DFT results

Compound, Symmetry, Case, Theory, Remark, Result
InAuSr(100) slab, "Pnma, orthorhombic", film thickness 3.8 Å, DFT (PBEsol), -, specific surface energy 0.85 J/m²
B19 PtV(001) slab, -, film thickness 19.0 Å, HSE06 hybrid DFT, -, vacuum work function 4.83 eV
Sn2In2Sr3, "Immm, orthorhombic", -, PET-MAD-S 1.6 (machine-learned potential), without LO-TO splitting, highest Γ-point phonon frequency 195 1/cm
MgBa2H6, "Fm-3m, cubic", -, DFT (PBEsol), -, average volume per atom 14.0 A^3/atom
CuCaBN, "P4/nmm, tetragonal", -, r2SCAN+D3(BJ), -, density of electronic states g(E) within roughly 0.4 eV on either side of the Fermi level 0.245 states/eV per atom
RhCaN(110) slab, "P4/mmm, tetragonal", film thickness 5.0 Å, BLYP, -, computed energy gap 0.00 eV
HfRuNiZn, Pmmm, "Fe substituting for Ni, 1 in 8", r2SCAN+rVV10, -, density of electronic states g(E) within roughly 0.4 eV on either side of the Fermi level 0.289 states/eV per atom; spin polarisation in the vicinity of the Fermi level -18.60 %; net spin magnetic moment per cell 1.753 μ_B; highest spin magnetic moment among all atomic sites 2.280 μ_B
HfSi3O8, "Immm, orthorhombic", -, SevenNet-l3i5 (machine-learned potential), -, average volume per atom 9.2 A^3/atom